DFT results

With HSE06, we obtain for Ca3GeO (Imma, #74) (+2.25% biaxial strain in the (001) plane) a largest O–ligand distance in the first coordination shell of 2.421 angstrom and an out-of-plane strain normal to (001) of -0.909 %.

Calculations on Na3LiSr2O4 (Cm, #8) (-1% biaxial strain in the (100) plane) with r2SCAN yield a largest O–ligand distance in the first coordination shell of 2.639 angstrom and an out-of-plane strain normal to (100) of 0.903 %.

Calculations on Al2O3 (aluminum(III) oxide) (Cmc21, #36) (+3% biaxial strain in the (001) plane) with r2SCAN yield a largest O–ligand distance in the first coordination shell of 1.828 angstrom and an out-of-plane strain normal to (001) of -1.894 %.

Calculations on Sr2Sc3InO8 (Cm, #8) (+2.25% biaxial strain in the (100) plane) with HSE06 yield a largest O–ligand distance in the first coordination shell of 2.318 angstrom and an out-of-plane strain normal to (100) of -1.760 %.

With r2SCAN, we obtain for NaO3 (sodium ozonide) (P21, #4) (+0.5% uniaxial strain along [001]) a largest O–ligand distance in the first coordination shell of 1.352 angstrom and a mean transverse normal strain of -0.320 %.

With r²SCAN+D3(BJ), we obtain for CuAgAl2C2O2Cl8 (P1) (+1.5% uniaxial strain along [010]) a largest O–ligand distance in the first coordination shell of 1.131 angstrom and a mean transverse normal strain of -0.369 %.

With HSE06, we obtain for Ca2VO3 (Immm, #71) (+0.8% uniaxial strain along [010]) a largest O–ligand distance in the first coordination shell of 2.399 angstrom and a mean transverse normal strain of -0.141 %.

With r2SCAN, we obtain for Mg4ZnO5 (Immm) (-2% biaxial strain in the (010) plane) a largest O–ligand distance in the first coordination shell of 2.137 angstrom and an out-of-plane strain normal to (010) of 1.500 %.

With r2SCAN, we obtain for monoclinic aluminum orthoniobate (C2/m, #12) (-2% biaxial strain in the (001) plane) a largest O–ligand distance in the first coordination shell of 2.187 angstrom and an out-of-plane strain normal to (001) of 1.320 %.

With HSE06, we obtain for MgBi4O8 (P-1) (+1% biaxial strain in the (001) plane) a largest O–ligand distance in the first coordination shell of 2.385 angstrom and an out-of-plane strain normal to (001) of -0.663 %.

Calculations on monoclinic disilver carbonate (at 8 GPa) with r2SCAN yield a largest O–ligand distance in the first coordination shell of 1.300 angstrom and a change in cell volume of -10.44 %.

With HSE06, we obtain for ZrGeO4 (zirconium orthogermanate) (Cmmm, #65) (+1.5% biaxial strain in the (001) plane) a largest O–ligand distance in the first coordination shell of 2.153 angstrom and an out-of-plane strain normal to (001) of -0.929 %.